Compound  Symmetry  Case  Functional  Remark  Result
ordered Si₀.₅Ge₀.₅  I4̄m2, #119  neutral vacant silicon site (Vac_Si) (next to 4 Si), (001)-oriented, in-plane biaxial strain of -0.8%, supercell size 30 atoms  GFN1-xTB (tight binding)  -  calculated energy separation between the highest filled and lowest empty states 0.000 eV
Co3NiSi8  Pm-3m  -  PBE  -  formation energy -0.46 eV/atom
TaRe (100) surface  Cmmm, #65  6.3 Å slab  r²SCAN+SOC  -  work function Φ 4.02 eV
HInO2  Pmn21  P substituting for O (4-fold site), 1 in 16  PW91  doubtful: it includes the strain energy of another functional's geometry  substitution energy E_sub 5.58 eV
ordered Ta₀.₅Nb₀.₅N  P6̄, #174  -  PBEsol  -  formation energy -1.37 eV/atom
ordered InP₀.₂As₀.₈ (112̄0) surface  R3m, #160  4.3 Å slab  PET-MAD-S 1.6 (machine-learned potential)  -  surface energy 0.51 J/m²
KBa₃  Fm3̄m, #225  -  LDA  -  atomic volume 56.6 Å3/atom
PdNiAlBi  Pmn2₁, #31  -  PET-OMat-S (machine-learned potential)  -  compression modulus 103 GPa
MnCo₃  P4/mmm, #123  -  PBEsol  without LO-TO splitting  highest-frequency Γ mode without LO–TO splitting 269 1/cm
Al6P3As2Sb  C2  (100) surface, 18.0 Å film  HSE03  -  ionization potential 5.62 eV
WGeSi (010) surface  Cm, #8  6.9 Å slab  PBEsol  -  work function Φ 4.41 eV
MnB₂MoO₆  R3̄, #148  substitutional chromium impurity at the molybdenum site (Cr_Mo), 1-in-4 replacement  PBEsol  -  net spin magnetization integrated over the cell 11.97 μ_B; largest single-site spin moment (m_max) 4.324 μ_B